DFT results

Compound, Symmetry, Case, Method, Remark, Highest optical phonon frequency at Γ [cm^-1], experiment
HgZn₂Te₃, "P3m1, #156", -, hybrid DFT (HSE06), without LO-TO splitting, 184, -
Na₂KPS₄, "I4̄2m, #121", -, DFT-PBEsol, without LO-TO splitting, 531, -
Mn₂RuSi, "F4̄3m, #216", -, PET-OMat-S (machine-learned potential), without LO-TO splitting, 322, -
TiNi₅, "Cmmm, #65", under uniaxial strain of -3% in the [001] direction, MEAM (force field), without LO-TO splitting, 355, -
CuAl2-type FeGe₂, -, -, hybrid DFT (HSE06), doubtful; without LO-TO splitting, 274, -
CdAlSiN₃, "P2₁, #4", (100)-plane biaxial strain: +1.5%, HSEsol, without LO-TO splitting, 909, -
ordered HgBr₁.₅I₀.₅, "Cm, #8", under 1 GPa pressure, rVV10, without LO-TO splitting, 199, -
Ca₃AlGa₂Si₂NbO₁₄, "C2, #5", under uniaxial strain of +1% in the [100] direction, DFT (r2SCAN), without LO-TO splitting, 998, -
RbScO₂, "P6₃/mmc, #194", under 3 GPa pressure, DFT-PBEsol, without LO-TO splitting, 598, -
BaHfAs₂O₈, "P3̄, #147", -, DFT-PBEsol, without LO-TO splitting, 952, -
SnCl₂, "C2/m, #12", (100)-plane biaxial strain: +2.4%, r2SCAN+rVV10, without LO-TO splitting, 242, -
Ni₂AuCu, "Cmmm, #65", -, PET-OMat-S (machine-learned potential), without LO-TO splitting, 260, -
ordered Cd₀.₅Hg₀.₅Se₀.₂₅Te₀.₇₅, "R3m, #160", -, DFT (r2SCAN), without LO-TO splitting, 179, -
YGaTe₂, "Amm2, #38", -, DFT (r2SCAN), without LO-TO splitting, 199, -
ordered Ca₀.₂₅Sr₀.₇₅S, "P4/mmm, #123", -, DFT (LDA), without LO-TO splitting, 286, -
In₃Ga₂N₄As, "R3m, #160", "+2.25% [0001] uniaxial strain, lateral dimensions fixed", DFT (r2SCAN), without LO-TO splitting, 635, -
Pd₃Zn, "Pm3̄m, #221", (001)-plane biaxial strain: -1.5%, hybrid DFT (HSE06), without LO-TO splitting, 220, -
TlCdRhBr6, P312, -, DFT (r2SCAN), without LO-TO splitting, 240, -
NaLi2MoF6, R-3, +1.5% uniaxial strain along [0001], LC-ωPBE, without LO-TO splitting, 532, -
Rb₃SbTe₃, "R3m, #160", -, MACE-MPA-0 (machine-learned potential), without LO-TO splitting, 151, -
SrBe₂P₂, "P3̄m1, #164", -, DFT (r2SCAN), without LO-TO splitting, 528, -
ordered Sn₀.₂₅Si₀.₇₅, "Cm, #8", -, SevenNet-0 (machine-learned potential), without LO-TO splitting, 425, -
zinc-blende MgTe, -, -, DFT (r2SCAN), without LO-TO splitting, 238, "MgTe (phase not stated): zone-centre TO phonon 235 cm⁻¹ (300 K, Raman spectroscopy)"
ordered Cd₀.₇₅Mg₀.₂₅S₀.₅Te₀.₅, "R3m, #160", -, PET-OMAD-S (machine-learned potential), without LO-TO splitting, 355, -
ordered NbOI₀.₅Br₁.₅, "P1, #1", under uniaxial strain of +3% in the [010] direction, r2SCAN+D3(BJ), without LO-TO splitting, 479, -
ordered Mg₀.₄Cd₀.₂Zn₀.₄O, "R3m, #160", -, PET-OMat-S (machine-learned potential), without LO-TO splitting, 612, -
In4Al2N3P3, C222, -, DFT (r2SCAN), without LO-TO splitting, 557, -
InGa4AlSb6, P3m1, "-4.5% uniaxial strain along [11-20], other dimensions held", MACE-MPA-0 (machine-learned potential), without LO-TO splitting, 299, -
SnPbGe₂Te₆, "P312, #149", (0001)-plane biaxial strain: +0.5%, r2SCAN+rVV10, without LO-TO splitting, 272, -
FrAgCu2Se2, C2/m, "+2% biaxial strain in the (010) plane, other dimensions held", r2SCAN+D3(BJ), without LO-TO splitting, 328, -
MgLuScIn, "F4̄3m, #216", -, PET-OMAD-S (machine-learned potential), without LO-TO splitting, 231, -
Y₃InN, "Pm3̄m, #221", -, hybrid DFT (HSE06), without LO-TO splitting, 407, -